Simulation summary

formula; space group; theory; result
monoclinic Pd₈InGa₂; C2/m; DFT (r2SCAN); "colour CIELAB (L*) 81; colour CIELAB (a*) 0.00; colour CIELAB (b*) 4; colour CIELAB (C*) 4"
tetragonal Hf₄Ru₅Sn; P4/mmm; DFT (r2SCAN); "interband ε2 (0.5 eV) 25; interband ε2 (0.75 eV) 31; interband ε2 (1 eV) 28; interband ε2 (1.25 eV) 24; interband ε2 (1.5 eV) 24; interband ε2 (2 eV) 20"
monoclinic BaSn(AsO₄)₂; C2/m; r²SCAN shifted to the HSE06 gap; "refractive index at long wavelengths 1.73; electronic permittivity 2.99; refractive index at 589 nm 1.75; birefringence at long wavelengths 0.058; birefringence at 589 nm 0.060; Abbe number 49"
tetragonal Sc₂HfZnN; P4/mmm; DFT (r2SCAN); "mean Bader charge (Sc) 1.46 e; mean Bader charge (Hf) 1.17 e; mean Bader charge (Zn) -2.00 e; mean Bader charge (N) -2.10 e"
monoclinic Bi₂PdIrO₈; P2/m; DFT (r2SCAN); states at the Fermi level 0.25 per eV per atom
tetragonal CaCu₈Zn₄; I4/mmm; DFT (r2SCAN); "colour CIELAB (L*) 89; colour CIELAB (a*) 2; colour CIELAB (b*) 8; colour CIELAB (C*) 8"
rhombohedral Mn₃Co₃Si₂; R3m; DFT (r2SCAN); "interband ε2 (3 eV) 21; interband ε2 (5 eV) 10"
tetragonal TaSiTe; P4/nmm; r²SCAN+rVV10; formation energy -0.43 eV per atom
monoclinic AgMnO₄; P2₁/c; DFT (r2SCAN); "elastic constant (C44) 11.6 GPa; elastic constant (C55) 15.8 GPa; elastic constant (C66) 17.4 GPa; elastic constant (C15) -8.4 GPa; elastic constant (C25) -6.4 GPa; elastic constant (C35) -1.3 GPa"
orthorhombic Li₅AlS₄; Pmmn; DFT (r2SCAN); calculated band gap 4.19 eV
monoclinic K₄Sr₂TiP₄; Cc; r²SCAN+rVV10; distance to the next valence band 0.00 eV
EuPaI6; C2/c; r²SCAN+rVV10; "site moments (Eu) 6.86 μB; site moments (Pa) 1.10 μB"